Computed values

Cs2AgCuO4 [Amm2], neutral Cu vacancy, 32-atom cell, from the pure elements; r2SCAN+rVV10; formation enthalpy 5.36 eV